Calculated properties

tetragonal Be2CaN2 in I4/mcm
functional: r²SCAN
shear modulus of elasticity: 70 GPa
tensile modulus: 176 GPa

triclinic Ti2ON2 in P1
functional: r²SCAN
shear modulus of elasticity: 115 GPa
tensile modulus: 295 GPa

trigonal MoZr18Sc17 in P312
functional: GGA-PBEsol
shear modulus of elasticity: 28 GPa
tensile modulus: 75 GPa

triclinic Ni7Na4O16 in P-1
functional: GGA-PBEsol
shear modulus of elasticity: 39 GPa
tensile modulus: 100 GPa

trigonal NiCu2Ge in P-3m1
functional: r²SCAN
shear modulus of elasticity: 61 GPa
tensile modulus: 162 GPa

cubic Cu3YO4 in Pm-3n
functional: r²SCAN
shear modulus of elasticity: 52 GPa
tensile modulus: 143 GPa

orthorhombic AlInSiO5 in Pnma
functional: r²SCAN
shear modulus of elasticity: 58 GPa
tensile modulus: 150 GPa

trigonal Al3CaRbSi5O16 in P3
functional: r²SCAN+rVV10
shear modulus of elasticity: 33 GPa
tensile modulus: 83 GPa